Calculated properties

amorphous indium zinc oxide with an atomic In:Zn ratio of 2:1, Zn atom (with a share of the trapped electrons; neighbours O at 1.98, 1.98 and 2.18 Å; nearest metal In at 2.58 Å; 1.77 Å from the defect) at an O vacancy (charge 0; the missing O was bonded to 3 In and 1 Zn; nearest metals Zn at 1.8 Å, In at 1.8 Å, In at 2.5 Å, In at 2.7 Å and Zn at 3.8 Å) / r²SCAN (remark: a learned potential made the glass) / increase in s-electron count within the atomic sphere relative to the same atom without the defect 0.05
amorphous gallium zinc oxide with an atomic Ga:Zn ratio of 2:1, Ga atom (with a share of the trapped electrons; neighbours O at 1.79, 1.97 and 1.99 Å; nearest metal Ga at 2.44 Å; 1.23 Å from the defect) at an O vacancy (charge 0; the missing O was bonded to 2 Ga and 1 Zn; nearest metals Ga at 1.2 Å, Ga at 1.5 Å, Zn at 2.7 Å, Ga at 3.5 Å and Zn at 3.6 Å) / r²SCAN (remark: a learned potential made the glass; includes a lasting rearrangement of the glass) / increase in s-electron count within the atomic sphere relative to the same atom without the defect 0.10
amorphous indium gallium oxide with an atomic In:Ga ratio of 2:1, In atom (with a share of the trapped electrons; neighbours O at 2.10, 2.17, 2.27 and 2.37 Å; nearest metal In at 2.97 Å; 1.59 Å from the defect) at an O vacancy with one H 4.1 Å away (charge -1; as H on metal; the missing O was bonded to 1 In and 2 Ga; the metals nearest to the vacant site are In at 1.6 Å, In at 1.6 Å, In at 2.9 Å, In at 3.2 Å and Ga at 3.5 Å) / r²SCAN (remark: a learned potential made the glass; metals trap two of the electrons, and in HSE06 such forms are almost never as stable as charge +1) / increase in s-electron count within the atomic sphere relative to the same atom without the defect 0.09
amorphous In-Ga oxide (In:Ga = 1:2), In atom (with a share of the trapped electrons; neighbours O at 2.19, 2.20, 2.23, 2.27 and 2.29 Å; nearest metal In at 2.83 Å; 2.08 Å from the defect) at an O vacancy holding one H (charge -1; as H on metal; the missing O was bonded to 2 In and 2 Ga; nearest metals In at 1.8 Å, Ga at 2.0 Å, In at 2.1 Å, Ga at 2.5 Å and Ga at 3.7 Å) / r²SCAN (remark: a learned potential made the glass; metals trap two of the electrons, and in HSE06 such forms are almost never as stable as charge +1) / increase in s-electron count within the atomic sphere relative to the same atom without the defect 0.08
am-In2O3, In atom (with a share of the trapped electrons; neighbours O at 2.12, 2.13, 2.19 and 2.38 Å; nearest metal In at 2.77 Å; 4.03 Å from the defect) at interstitial H (charge -1; as a hydroxyl; nearest metals In at 2.7 Å, In at 2.8 Å, In at 2.9 Å, In at 3.2 Å and In at 3.7 Å) / r²SCAN (remark: a learned potential made the glass; metals trap two of the electrons, and in HSE06 such forms are almost never as stable as charge +1) / increase in s-electron count within the atomic sphere relative to the same atom without the defect 0.10
amorphous In-Ga-Zn oxide (In:Ga:Zn = 2:1:2), In atom (with a share of the trapped electrons; neighbours O at 2.10, 2.13, 2.21 and 2.36 Å; nearest metal In at 2.86 Å; 2.94 Å from the defect) at interstitial H (charge -1; as a hydroxyl; nearest metals In at 2.6 Å, Zn at 2.6 Å, Zn at 2.6 Å, In at 2.7 Å and In at 2.8 Å) / r²SCAN (remark: a learned potential made the glass; it may ionize in a larger cell; metals trap two of the electrons, and in HSE06 such forms are almost never as stable as charge +1) / increase in s-electron count within the atomic sphere relative to the same atom without the defect 0.08
amorphous indium zinc oxide with an atomic In:Zn ratio of 1:5, Zn atom (with a share of the trapped electrons; neighbours O at 1.93, 2.00 and 2.05 Å; nearest metal Zn at 2.43 Å; 4.16 Å from the defect) at interstitial H (charge -1; as a hydroxyl; nearest metals Zn at 2.4 Å, Zn at 2.4 Å, Zn at 2.5 Å, Zn at 2.6 Å and Zn at 2.6 Å) / r²SCAN (remark: a learned potential made the glass; it may ionize in a larger cell; metals trap two of the electrons, and in HSE06 such forms are almost never as stable as charge +1; includes a lasting rearrangement of the glass) / increase in s-electron count within the atomic sphere relative to the same atom without the defect 0.09
amorphous gallium zinc oxide with an atomic Ga:Zn ratio of 1:1, Ga atom (with a share of the trapped electrons; neighbours O at 1.86, 1.91 and 1.93 Å; nearest metal Zn at 2.43 Å; 1.45 Å from the defect) at an O vacancy (charge 0; the missing O was bonded to 1 Ga and 2 Zn; nearest metals Ga at 1.4 Å, Zn at 1.5 Å, Zn at 1.8 Å, Ga at 3.3 Å and Ga at 3.4 Å) / r²SCAN (remark: a learned potential made the glass) / increase in s-electron count within the atomic sphere relative to the same atom without the defect 0.09